## NaCaHgBi (space group No. 216)
r2SCAN with spin–orbit coupling results
valence spin splitting: 21 meV
valence spin splitting coefficient α: 1.8 eV Å
conduction spin splitting: 5 meV
conduction spin splitting coefficient α: 0.69 eV Å